HSE06 gives a (001)-oriented Cu3Nb2O8 surface (space group P-1) (thickness t = 17.3 Å) (remark: not the ground state) a magnetic moment per atom of 0.2 μB/atom. MS0 gives tungsten-site rhodium (RhW) in tungstenite (WS2) (space group P63/mmc) (1 out of 8) (remark: doubtful: the moment doesn't fit the electron count, so bands are partly filled on this k-mesh) a calculated electronic gap between occupied and empty levels of 0.000 eV. PBEsol predicts that Cd4Se3Te (space group Cm) has an electron effective mass of 0.05 m_0. HSE06 gives aluminum-site silicon (SiAl) (4-fold site) in La2Ag4ZnAl3 (space group C222) (1 out of 9) a density of states within about 0.4 eV of the Fermi energy of 0.513 states/eV per atom.